{"compound": "ThSc2", "space_group": "R-3m", "system": "(0001) surface", "method": "r²SCAN", "workfunction [eV]": 3.62}
{"compound": "MoMn2B4", "space_group": "Immm", "system": "(013) surface", "method": "r²SCAN", "workfunction [eV]": 3.96}
{"compound": "(011) Zn₁₁Zr₃ surface", "space_group": "Immm", "method": "r²SCAN", "workfunction [eV]": 4.33}
{"compound": "(101̄) GaFe₆ surface", "space_group": "C2/m", "method": "r²SCAN", "workfunction [eV]": 4.06}
{"compound": "Ni2GaAs", "space_group": "P21/c", "system": "(100) surface, no spin", "method": "r²SCAN", "workfunction [eV]": 4.93}
{"compound": "(101̄) Pb₂AuSr₂ surface", "space_group": "C2/m", "method": "r²SCAN", "workfunction [eV]": 3.14}
{"compound": "(201̄) Cu₂Te₃ surface", "space_group": "C2/m", "method": "r²SCAN+rVV10", "workfunction [eV]": 4.79}
{"compound": "(101) Zn₄Zr₃Mg surface", "space_group": "I4/mmm", "method": "r²SCAN", "workfunction [eV]": 3.87}
{"compound": "(111) Cu₂KS₃ surface", "space_group": "Cmcm", "method": "r²SCAN", "workfunction [eV]": 4.01}
{"compound": "(041) Cu₂Y₃ surface", "space_group": "Cmmm", "method": "r²SCAN", "workfunction [eV]": 3.23}
{"compound": "(101̄1) CrTiAs surface", "space_group": "P6̄2m", "method": "r²SCAN", "workfunction [eV]": 3.56}
{"compound": "(150) Ti₂AsH surface", "space_group": "Cmcm", "method": "r²SCAN", "workfunction [eV]": 3.91}
{"compound": "(210) GaNb₃Si surface", "space_group": "Cmmm", "method": "r²SCAN", "workfunction [eV]": 4.27}
{"compound": "(111) L12 Pd₃Fe surface", "method": "r²SCAN", "workfunction [eV]": 4.92}
{"compound": "(001) FeMoTa₄ surface", "space_group": "P4/mmm", "method": "r²SCAN", "workfunction [eV]": 4.27}
{"compound": "(001) Ag₃SrSb₂ surface", "space_group": "C2/m", "method": "r²SCAN", "workfunction [eV]": 3.21}
{"compound": "(001) V₈N surface", "space_group": "P4₂/mnm", "method": "r²SCAN", "workfunction [eV]": 3.66}
{"compound": "telluronevskite (Bi₃TeSe₂)", "system": "(0001) slab", "method": "r²SCAN+rVV10", "workfunction [eV]": 5.01}
{"compound": "MgNi2Si2", "space_group": "I4/mmm", "system": "(114) surface, no spin", "method": "r²SCAN", "workfunction [eV]": 4.22}
{"compound": "(012) In₅Pt₁₁ surface", "space_group": "P2/m", "method": "r²SCAN", "workfunction [eV]": 4.85}
{"compound": "PdIn2", "space_group": "Fm-3m", "system": "(331) surface", "method": "r²SCAN", "workfunction [eV]": 4.26}
{"compound": "(011̄5) Al₄Ir₂Mn surface", "space_group": "R3̄m", "method": "r²SCAN", "workfunction [eV]": 4.67}
{"compound": "MnFeB3", "space_group": "Cmcm", "system": "(131) surface", "method": "r²SCAN", "workfunction [eV]": 4.73}
{"compound": "(010) GaNi₃Sc₃ surface", "space_group": "Cmcm", "system": "without spin polarization", "method": "r²SCAN", "workfunction [eV]": 2.70}